Computed values

(0 1 0)-oriented Mo2AsS2 surface (space group P21/m), 6.3 Å film by HSE (remark: doubtful: it includes the strain energy of another functional's geometry) -> surface formation energy 1.30 J m⁻²
Ni-Cu-In compound NiCuIn4 (space group P4/mmm), (1 0 1) face, 3.6 Å film by r²SCAN (remark: doubtful) -> work function Φ 4.10 eV
Co-In compound CoIn8 (space group P31m), neutral Vac_In center (next to 1 Co and 8 In), 27-atom cell by LDA -> DOS near EF (about ±0.4 eV) 0.589 states/eV per atom
LaAuSTe (space group R-3m) by rVV10 -> DOS near EF (about ±0.2 eV) 0.030 states/eV per atom
SnGe2Si3N8 (space group Imm2), neutral N vacancy (next to 1 Ge and 3 Si), 28-atom cell by r²SCAN -> average nearest-neighbor outward relaxation at the defect site 0.051 Å, maximum change in position of a host atom 0.133 Å
Sc5TiAs6 (space group C2/m), (010) surface, 11.4 Å film by r²SCAN -> surface formation energy 1.42 J m⁻²
aluminum hafnium niobium oxide (AlHfNbO6) (space group P42nm), (1 0 0) face, 9.3 Å film by LDA (remark: doubtful: it includes the strain energy of another functional's geometry) -> surface formation energy 1.47 J m⁻²
Zr2TiGeO8 (space group C222), neutral Zr_Ti center, 48-atom cell, from the pure elements by r²SCAN -> formation energy -1.02 eV
MnPdS2 (space group R-3m), (10-10) surface, 4.5 Å film by HISS (remark: doubtful: this k-mesh is coarse for a metal) -> work function Φ 4.99 eV
Sc2MoGa5 (space group I4mm), (100) surface, 6.1 Å film by r²SCAN -> work function Φ 4.37 eV
In3Ga3P2As4 (space group P1), S_As center (site 3 of 4), 1 in 8 by LDA (remark: doubtful: it includes the strain energy of another functional's geometry) -> substitutional energy -0.37 eV
Ca-Ag-Al-Sn compound Ca2Ag3AlSn4 (space group P-4m2), neutral Vac_Ca center, 30-atom cell by HSE -> DOS near EF (about ±0.4 eV) 0.234 states/eV per atom